- Ba2YRu0.5Ir0.5O6 in Fm-3m, random substitutional alloy: DFT (r2SCAN) site-averaged size of the atomic-sphere spin moment on iridium 0.80 μ_B, site-averaged size of the atomic-sphere spin moment on ruthenium 1.55 μ_B, site-averaged size of the atomic-sphere spin moment on oxygen 0.10 μ_B
- Sc0.5Cr0.5N in Fm-3m, random substitutional alloy: DFT (r2SCAN) site-averaged size of the atomic-sphere spin moment on chromium 2.36 μ_B
- Ti0.5V3.5O7 in P1, random substitutional alloy: r2SCAN+U site-averaged size of the atomic-sphere spin moment on vanadium 1.22 μ_B, site-averaged size of the atomic-sphere spin moment on titanium 0.06 μ_B
- Ca4Ir0.5Pd0.5O6 in R-3c, random substitutional alloy: DFT (r2SCAN) site-averaged size of the atomic-sphere spin moment on iridium 0.46 μ_B
- Ca3GeO0.25N0.75 in Pm-3m, random substitutional alloy: DFT (r2SCAN) site-averaged size of the atomic-sphere spin moment on germanium 0.09 μ_B
- Lu2Ru1.25Ti0.75O7 in Fd-3m, random substitutional alloy: DFT (r2SCAN) site-averaged size of the atomic-sphere spin moment on ruthenium 1.18 μ_B
- Gd0.5Y0.5VO4 in I41/amd, random substitutional alloy: DFT (r2SCAN) site-averaged size of the atomic-sphere spin moment on gadolinium 6.87 μ_B
- W0.5Fe0.5 in Im-3m, random alloy: DFT (r2SCAN) site-averaged size of the atomic-sphere spin moment on tungsten 0.11 μ_B, site-averaged size of the atomic-sphere spin moment on iron 2.58 μ_B